orthorhombic Ge6 Ta2 W1 [C222, orthorhombic], substitutional bismuth on the germanium site (Bi_Ge) (next to 5 Ge, 2 Ta and 3 W), 1 out of 24 | PBEsol | substitution energy: 2.43 eV
hexagonal Mn3 Nb2 Si1 [P6_3/mmc, hexagonal] | PBEsol | ΔH_f: -0.45 eV per atom
(100) monoclinic Au6 In2 Sn1 surface [C2/m, monoclinic], 4.3-Å-thick slab | HISS | DOS within ~0.2 eV of E_F: 0.288 states/eV per atom
(001) orthorhombic Au1 Rb3 Sn4 surface [Pmmn, orthorhombic], 13.1-Å-thick slab | HSE06 | average distance from each atom to its closest neighbor: 3.131 Å | vertical distance between the film's topmost and bottommost nuclei: 12.38 Å | min. internuclear distance: 2.704 Å